First-principles data

h-boron nitride (P6_3/mmc), O_N–v_B center, at the measured lattice, charge 0, spin 1, about C2v symmetry, nucleus: B with 3 N at 1.44 to 1.45 Å, 3.7 Å from the atom with the most spin, mean of 2 alike, the lower in isotropic coupling's size of 2 such by HSE -> quadrupole coupling eQVzz/h of ¹¹B 3.70 MHz, field-gradient asymmetry η 0.01, net spin on the atom (in its Voronoi cell) 0.007 electrons, net s spin on the atom (in its PAW sphere) 0.002 electrons, net p spin on the atom (in its PAW sphere) 0.005 electrons